cubic Si [Fd-3m, no. 227], (110)[001] shear loading, all other σ_ij = 0; RPBE; true shear stress at a shear strain of 1.4% 1.04 GPa; true shear stress at a shear strain of 3.5% 2.60 GPa; true shear stress at a shear strain of 7% 5.20 GPa; true shear stress at a shear strain of 10.5% 7.74 GPa; true shear stress at a shear strain of 14% 10.2 GPa; true shear stress at a shear strain of 17.5% 12.4 GPa
AlN [P6_3mc, no. 186], periodically ordered alloy containing 1 Si_Al per 8 Al lattice sites, wurtzite, charge-neutral Al7SiN8 supercell, space group P3m1, (10-10)[-12-10] shear, other stress components relaxed; RPBE; true shear stress at a shear strain of 21% 16.0 GPa; true shear stress at a shear strain of 24.5% 16.7 GPa; true shear stress at a shear strain of 28% 16.3 GPa
cubic Ge [Fd-3m, no. 227], (110)[001] shear loading, all other σ_ij = 0; DFT-PBEsol; true shear stress at a shear strain of 21% 9.89 GPa; true shear stress at a shear strain of 24.5% 10.4 GPa; true shear stress at a shear strain of 28% 10.2 GPa; true shear stress at a shear strain of 31.5% 8.80 GPa
cubic GaAs [F-43m, no. 216], (110)[1-10] shear loading, all other σ_ij = 0; DFT-r2SCAN; true shear stress at a shear strain of 42% 7.45 GPa; true shear stress at a shear strain of 45.5% 7.37 GPa; true shear stress at a shear strain of 49% 7.31 GPa; true shear stress at a shear strain of 52.5% 6.66 GPa
tetragonal WSi2 [I4/mmm, no. 139], C11b structure, (110)[1-11] shear at a constant hydrostatic pressure of 8 GPa, other stress components relaxed, stress and strain relative to the hydrostatic state; DFT-PBEsol; true shear stress at a shear strain of 21% 30.8 GPa; true shear stress at a shear strain of 24.5% 31.5 GPa; true shear stress at a shear strain of 28% 30.6 GPa
GaN [P63mc], ordered alloy with Al on 1 of 2 Ga sites, wurtzite structure, neutral GaAlN2 cell of symmetry P3m1, Al fills whole (0001) planes, in shear on (10-10) along [-12-10], other stresses relaxed; DFT-PBEsol; true shear stress at a shear strain of 21% 17.7 GPa; true shear stress at a shear strain of 24.5% 18.3 GPa; true shear stress at a shear strain of 28% 17.9 GPa
SiC [F-43m], in shear on (111) along [11-2], other stresses relaxed; DFT-r2SCAN; true shear stress at a shear strain of 21% 23.8 GPa; true shear stress at a shear strain of 24.5% 26.1 GPa; true shear stress at a shear strain of 28% 28.0 GPa; true shear stress at a shear strain of 31.5% 29.7 GPa; true shear stress at a shear strain of 35% 31.1 GPa; true shear stress at a shear strain of 38.5% 32.2 GPa
hexagonal ZnO [P6_3mc, no. 186], hexagonal wurtzite, shear plane (0001), shear direction [1-100], cell otherwise free to deform; RPBE; true shear stress at a shear strain of 21% 6.67 GPa; true shear stress at a shear strain of 24.5% 7.37 GPa; true shear stress at a shear strain of 28% 7.90 GPa; true shear stress at a shear strain of 31.5% 8.26 GPa; true shear stress at a shear strain of 33.5% 8.33 GPa; true shear stress at a shear strain of 35% 8.30 GPa
InP [F-43m, no. 216], periodically ordered alloy containing 1 Ga_In per 4 In lattice sites, P-43m In3GaP4 cell, zero net charge, (111)[11-2] shear deformation with all other strains free to relax; RPBE; true shear stress at a shear strain of 21% 3.93 GPa; true shear stress at a shear strain of 24.5% 4.24 GPa; true shear stress at a shear strain of 28% 4.50 GPa; true shear stress at a shear strain of 31.5% 4.68 GPa; true shear stress at a shear strain of 35% 4.79 GPa; true shear stress at a shear strain of 38.5% 4.78 GPa